PBE+D3(BJ) predicts that W₂Ta₂S₅Se₃ (P3m1, trigonal) has a formation energy of -0.92 eV atom⁻¹.
GGA-PBEsol gives Al₄PAs₂Sb (Cm, monoclinic) a formation energy of -0.35 eV atom⁻¹.
MACE-MPA-0 (machine-learned potential) gives In₂GaP₃ (P3m1, trigonal) a formation energy of -0.27 eV atom⁻¹.
MACE-MPA-0 (machine-learned potential) gives Mn₃Ru₃In₂C₂ (P4̄m2, tetragonal) a formation energy of 0.01 eV atom⁻¹.
SCAN predicts that NaTlZn2F6 (Pmm2) (remark: doubtful: it includes the strain energy of another functional's geometry) has a formation energy of -2.51 eV atom⁻¹.
GGA-PBEsol gives Ti4RuNi3Si4 (Pm) a formation energy of -0.88 eV atom⁻¹.
LAK gives Au3PS4 (Pmn21) (remark: doubtful: it includes the strain energy of another functional's geometry) a formation energy of -0.10 eV atom⁻¹.
PBE+D3 gives CdHgZnTe3 (P3m1) (remark: doubtful: it includes the strain energy of another functional's geometry) a formation energy of -0.25 eV atom⁻¹.
r²SCAN gives ordered Ta₀.₅Nb₀.₅As (Pmm2, orthorhombic) a formation energy of -0.71 eV atom⁻¹.
DFT-LDA predicts that TaNb₂P₃ (Immm, orthorhombic) has a formation energy of -0.64 eV atom⁻¹.
rVV10 predicts that Ge2Sb2Se5 (Cm) (remark: doubtful: it includes the strain energy of another functional's geometry) has a formation energy of -0.21 eV atom⁻¹.
MACE-MPA-0 (machine-learned potential) predicts that ZrSi₅C₅Sn (P3m1, trigonal) has a formation energy of 0.10 eV atom⁻¹.